First-principles data

| formula | space group | theory | field gradient Vzz (Cu) [×10²¹ V/m²] | field gradient's asymmetry (Cu) | quadrupole coupling size (Cu) [MHz] | highest NQR line (Cu) [MHz] |
|---|---|---|---|---|---|---|
| C18H20CuN6O8 | P-1 | r2SCAN+rVV10 | -17.8 | 0.42 | 94.7 | 48.7 |